Calculated properties

According to r2SCAN+U, V₃OF₅ in C2/m (at a temperature of 600 K) has a frequency below which phonons contribute 50% of κL of 88 cm⁻¹ and a frequency below which phonons contribute 90% of κL of 218 cm⁻¹.
According to DFT-r2SCAN, normal spinel MgIn₂S₄ (at a temperature of 600 K) has a frequency below which phonons contribute 50% of κL of 33 cm⁻¹ and a frequency below which phonons contribute 90% of κL of 94 cm⁻¹.
According to DFT-r2SCAN, ScNbNi2Sn2 in R3m (at 600 K) has a frequency below which phonons contribute 50% of κL of 70 cm⁻¹ and a frequency below which phonons contribute 90% of κL of 135 cm⁻¹.
According to DFT-r2SCAN, CaSeO4 in I41/a (at 600 K) has a frequency below which phonons contribute 50% of κL of 89 cm⁻¹ and a frequency below which phonons contribute 90% of κL of 218 cm⁻¹.
At the DFT-r2SCAN level, Ta3Sn in Pm-3n (at 300 K) shows a frequency below which phonons contribute 50% of κL of 66 cm⁻¹ and a frequency below which phonons contribute 90% of κL of 135 cm⁻¹.
According to DFT-r2SCAN, Ba₂Sc₂O₅ in Pnma (at a temperature of 300 K) has a frequency below which phonons contribute 50% of κL of 48 cm⁻¹ and a frequency below which phonons contribute 90% of κL of 303 cm⁻¹.
At the r2SCAN+U level, La₂CoGaO₆ in R3̄ (at a temperature of 600 K) shows a frequency below which phonons contribute 50% of κL of 99 cm⁻¹ and a frequency below which phonons contribute 90% of κL of 390 cm⁻¹.
At the DFT-r2SCAN level, Ru₂B₃ in P6₃/mmc (at a temperature of 300 K) shows a frequency below which phonons contribute 50% of κL of 156 cm⁻¹ and a frequency below which phonons contribute 90% of κL of 231 cm⁻¹.
According to r2SCAN+U, BiCrO₃ in C2/c (at a temperature of 600 K) has a frequency below which phonons contribute 50% of κL of 47 cm⁻¹ and a frequency below which phonons contribute 90% of κL of 273 cm⁻¹.
According to DFT-r2SCAN, RhSnS in P2₁/c (at a temperature of 600 K) has a frequency below which phonons contribute 50% of κL of 55 cm⁻¹ and a frequency below which phonons contribute 90% of κL of 108 cm⁻¹.
According to DFT-r2SCAN, C49 HfSi₂ in Cmcm (at a temperature of 600 K) has a frequency below which phonons contribute 50% of κL of 78 cm⁻¹ and a frequency below which phonons contribute 90% of κL of 248 cm⁻¹.
At the r2SCAN+U level, cubic Ni-I boracite (Ni₃B₇O₁₃I) (at a temperature of 300 K) shows a frequency below which phonons contribute 50% of κL of 190 cm⁻¹ and a frequency below which phonons contribute 90% of κL of 683 cm⁻¹.